1. β-Ga₂O₃ (#12), substitutional manganese impurity at the gallium site (Mn(Ga)), Ga_oct site, q = 0, total spin moment 4 μ_B per defect, 1×10²⁰ defects cm⁻³: r2SCAN + T-matrix and Boltzmann transport (remark: this method missed its lab check; leaves out scattering by the defect's spin or reorientation; the longest shear waves are probably too slow) mode-averaged phonon scattering rate at 1 THz due solely to defect-induced mass disorder 0.0036 ns⁻¹
2. zinc-blende Ge₀.₅Si₀.₅, substitutional sodium impurity at the silicon site (Na(Si)), ordered model, charge q = 0, spin moment 1 μ_B per defect, n_def = 1×10²⁰ cm⁻³: HSE06 (partly with r2SCAN force constants) + T-matrix and Boltzmann transport (remark: the same calculation in r2SCAN missed its lab check; leaves out scattering by the defect's spin or reorientation; the change in the bonds probably reaches beyond the atoms calculated; rough, as its spin state depends on the k-points; the real, disordered material conducts heat much less well; rough, as an atom is too loosely held to be harmonic) mode-averaged phonon scattering rate at 0.5 THz due solely to defect-induced mass disorder 4.6e-05 ns⁻¹, mode-averaged phonon scattering rate at 1 THz due solely to defect-induced mass disorder 0.00077 ns⁻¹, mode-averaged phonon scattering rate at 1.5 THz due solely to defect-induced mass disorder 0.0043 ns⁻¹, mode-averaged phonon scattering rate at 2 THz due solely to defect-induced mass disorder 0.017 ns⁻¹, mode-averaged phonon scattering rate at 3 THz due solely to defect-induced mass disorder 0.21 ns⁻¹, mode-averaged phonon scattering rate at 4 THz due solely to defect-induced mass disorder 0.27 ns⁻¹
3. wurtzite BeO (#186), substitutional carbon impurity at the beryllium site (C(Be)), q = -2, C relaxed off-site to a vacancy–interstitial-like geometry, no electron–phonon scattering, defect density 1e20 cm⁻³: PBEsol (partly with r2SCAN force constants) + T-matrix and Boltzmann transport (remark: the same calculation in r2SCAN missed its lab check on dopants that give free carriers) mode-averaged phonon scattering rate at 3 THz due solely to defect-induced mass disorder 0.0059 ns⁻¹, mode-averaged phonon scattering rate at 4 THz due solely to defect-induced mass disorder 0.019 ns⁻¹, mode-averaged phonon scattering rate at 6 THz due solely to defect-induced mass disorder 0.11 ns⁻¹, mode-averaged phonon scattering rate at 8 THz due solely to defect-induced mass disorder 0.45 ns⁻¹, mode-averaged phonon scattering rate at 12 THz due solely to defect-induced mass disorder 2.9 ns⁻¹, mode-averaged phonon scattering rate at 16 THz due solely to defect-induced mass disorder 2.9 ns⁻¹